DFT results

Crystal, Symmetry, System, Theory, Remark, Result
BaCu2AsP, I4mm, on the lattice of BaRh2AsP, HISS, -, density of states within about 0.2 eV of the Fermi level 0.423 states/eV per atom
Fr2Mn2BrCl5, Amm2, -, r2SCAN+rVV10, not the ground state, mean electron mass 1.56 m_e
orthorhombic MgSnPSb, I2_12_12_1, -, r²SCAN, -, mean electron mass 0.12 m_e
orthorhombic FrK3Br4, Cmmm, -, PBEsol+D4+SOC, without LO-TO splitting, top optical phonon 135 cm-1
orthorhombic AlInGa4P2As4, C222, -, BEEF-vdW, -, shear modulus (Hill average) 39.50 GPa; Young's modulus (Hill average) 97.69 GPa; highest zone-centre vibration of the computed cell 361.2 cm⁻¹; Poisson's ratio (Hill average) 0.237; Vickers hardness (empirical estimate) 5.965 GPa; longitudinal speed of sound in a polycrystal 5.022 km/s
orthorhombic Rb2CuAuC4, Pmmm, at 1.5 GPa, HSE06, -, longest distance from C to its first shell of neighbours 1.238 Å; change in volume -8.611 %
tetragonal CaHfN2, P4/nmm, -, TASK, -, theoretical band gap 2.80 eV
trigonal GaAl5N3As3, P3m1, -, LDA, -, theoretical band gap 0.00 eV
monoclinic Cs2AcLaSe4, P2/m, -, PBEsol, -, bulk modulus 33 GPa
hexagonal HfCu2, P6/mmm, +2.25% biaxial strain parallel to (0001), HSEsol, -, theoretical band gap 0.00 eV
rhombohedral LaCuO3, R-3c, "under uniaxial strain of +2.4% in the [0001] direction, other dimensions fixed", mBEEF, -, theoretical band gap 0.00 eV
trigonal Fe2Si, P-3m1, applied [0001]–[11-20] shear of +1.5%, HSE06, doubtful, energy relative to the unstrained cell -2.419 meV/atom; shear stress -3.435 GPa
tetragonal MnSn2, I4/mcm, -, PBEsol+DMFT, -, largest lasting moment of a d shell in the paramagnet 2.873 μB; largest instantaneous moment of a d shell 3.200 μB
Ba3In2P4, C2/c, -, PBEsol, doubtful, static permittivity 21.1
BaCu2S2, I41/amd, -2% biaxial strain in the (001) plane, PET-OMAD-S (machine-learned potential), -, "energy relative to the unstrained cell 4.286 meV/atom; mean in-plane stress, positive in tension -1.512 GPa"
trigonal Y2Pt3PdGa2, P3m1, -, r²SCAN, -, density of states within about 0.2 eV of the Fermi level 0.488 states/eV per atom